Task: estimate the r²SCAN result for the (001) surface of CaSnO3 (Pnma).
Answer: surface energy 1.44 J/m2

Q: What does r²SCAN give for the (11-20) FeCo4Al surface (#156)?
A: The surface energy is 2.36 J/m2.

Task: estimate the r²SCAN result for the (110) surface of CsAsCl4 (P21).
Answer: surface energy 0.12 J/m2

Task: estimate the r²SCAN result for the (101) ordered BeGe0.5Si0.5P2 surface (#82).
Answer: surface energy 1.22 J/m2